First-principles data

Q: What does r2SCAN+D3(BJ)-ATM give for HfPdCu in P4/nmm?
A: The density of states N(E) averaged over approximately EF ± 0.4 eV is 0.312 states/eV per atom.

Q: What does r2SCAN+D3(BJ)+SOC give for MgPtSi in Pnma?
A: The density of states N(E) averaged over approximately EF ± 0.4 eV is 0.286 states/eV per atom.

Q: What does DFT-LDA give for a vanadium substitutional on Nb in NbW3Mo2C3 in P3m1 (substituted fraction x = 1/4)?
A: The density of states N(E) averaged over approximately EF ± 0.4 eV is 0.452 states/eV per atom.

Task: estimate the r2SCAN+rVV10 result for a neutral Ni vacancy in LaPdNiSb2 in P4/nmm (supercell of 30 atoms).
Answer: density of states N(E) averaged over approximately EF ± 0.4 eV 0.436 states/eV per atom

Task: estimate the hybrid DFT (HSE06) result for a neutral O interstitial defect in Cr2Ir in Fd-3m (supercell of 24 atoms).
Answer: density of states N(E) averaged over approximately EF ± 0.4 eV 0.420 states/eV per atom

Task: estimate the DFT (PBEsol) result for a Zn substitutional on Co in BaCo2Ge2 in I4/mmm (x_Zn = 25%).
Answer: density of states N(E) averaged over approximately EF ± 0.4 eV 0.715 states/eV per atom, spin polarisation near the Fermi level -0.69 %, total spin magnetic moment of the cell 1.125 μB and largest local magnetic moment (spin contribution) 0.481 μB

Q: What does DFT (PBEsol) give for a neutral Pd antisite on the Pt site (site 2 of 5) in MnPt14Pd in P4/mmm (supercell of 32 atoms)?
A: The density of states N(E) averaged over approximately EF ± 0.4 eV is 1.321 states/eV per atom, the spin polarisation near the Fermi level is 9.08 %, the total spin magnetic moment of the cell is 9.411 μB and the largest local magnetic moment (spin contribution) is 3.760 μB.

Q: What does HSEsol give for Sr3ZnN in R-3m?
A: The density of states N(E) averaged over approximately EF ± 0.4 eV is 0.568 states/eV per atom.

Task: estimate the HSE12s result for a neutral Zr vacancy (site 1 of 2) in Zr2Sn in Pnma (24-atom cell).
Answer: density of states N(E) averaged over approximately EF ± 0.4 eV 0.695 states/eV per atom

Q: What does hybrid DFT (HSE06) give for a neutral Ta-on-Cu antisite (next to 3 Cu, 8 Ni and 1 Ta) in TaNi6Cu5 in P2/m (24-atom cell)?
A: The density of states N(E) averaged over approximately EF ± 0.4 eV is 0.314 states/eV per atom.

Task: estimate the HSE12s result for Hf2PdCu2 in P4/mbm.
Answer: density of states N(E) averaged over approximately EF ± 0.4 eV 0.667 states/eV per atom

Q: What does hybrid DFT (HSE06) give for Au5Ag in Cmmm (remark: doubtful)?
A: The density of states N(E) averaged over approximately EF ± 0.4 eV is 0.221 states/eV per atom.

Task: estimate the DFT (PBEsol) result for Mn2Fe4CoNi5 in Pmm2.
Answer: density of states N(E) averaged over approximately EF ± 0.4 eV 1.150 states/eV per atom, spin polarisation near the Fermi level 10.96 % and largest local magnetic moment (spin contribution) 2.532 μB

Q: What does HSEsol give for Cd substituting for Mg in Mg2MoPd9 in P4/mmm (1 in 8)?
A: The density of states N(E) averaged over approximately EF ± 0.4 eV is 0.450 states/eV per atom.

Task: estimate the HISS+SOC result for Sr2Ca2Pt2Pd in R3m.
Answer: density of states N(E) averaged over approximately EF ± 0.4 eV 0.270 states/eV per atom and energy of mixing ΔE_mix (reference states: Ca4Pt2Pd and Sr4Pt2Pd, both in space group R-3m) 23.71 meV/atom

Task: estimate the DFT-LDA result for TiCu6GeSe8 in I-4m2.
Answer: density of states N(E) averaged over approximately EF ± 0.4 eV 0.534 states/eV per atom